amorphous In-Ga-Zn oxide (In:Ga:Zn = 3:2:1), O atom (bonded to 2 In and 1 Ga at 1.81 to 2.16 Å), defect-free, quenched sample 3 by DFT-r2SCAN (remark: such values missed their lab check; a learned potential made the glass) → quadrupole coupling C_Q of ¹⁷O 5.34 MHz, field-gradient asymmetry η 0.29